DFT results

With SCAN, we obtain for monoclinic AuNa5Br2Cl2 (C2/m) (remark: doubtful: it includes the strain energy of another functional's geometry) a formation energy of -1.62 eV per atom.

With vdW-DF-cx, we obtain for monoclinic Pt8Te3Se5 (Cm) (remark: doubtful: it includes the strain energy of another functional's geometry) a formation energy of -0.15 eV per atom.

Calculations on monoclinic Zn2Na2RbCsS4 (C2) with PET-OMAD-S (machine-learned potential) yield a formation energy of -1.04 eV per atom.

Calculations on trigonal TiWSiC3 (P3m1) with r²SCAN+SOC (remark: doubtful: it includes the strain energy of another functional's geometry) yield a formation energy of 0.03 eV per atom.

Calculations on V3Rh2Pt (P4/mmm) with OFR2 (remark: doubtful: it includes the strain energy of another functional's geometry) yield a formation energy of -0.44 eV per atom.

Calculations on orthorhombic InTlKF7 (Amm2) with DFT (PBEsol) yield a formation energy of -2.31 eV per atom.

Calculations on trigonal SnTe2 (P-3m1) with MS-PBEl (remark: doubtful: it includes the strain energy of another functional's geometry) yield a formation energy of -0.11 eV per atom.

Calculations on tetragonal Ga2ZnV (I-4m2) with PET-OMat-S (machine-learned potential) yield a formation energy of -0.12 eV per atom.

Calculations on ilmenite-type VCuO3 (R-3) with AM05 (remark: doubtful: it includes the strain energy of another functional's geometry) yield a formation energy of -1.87 eV per atom.

Calculations on cubic Al4CdMnO8 (F-43m) with SCAN yield a formation energy of -2.89 eV per atom.

Calculations on hexagonal PtHfGe (P-62m) with PET-OMat-S (machine-learned potential) yield a formation energy of -0.84 eV per atom.

Calculations on monoclinic PtRh3Mn (P2_1/m) with r2SCAN meta-GGA (remark: not the ground state) yield a formation energy of -0.21 eV per atom.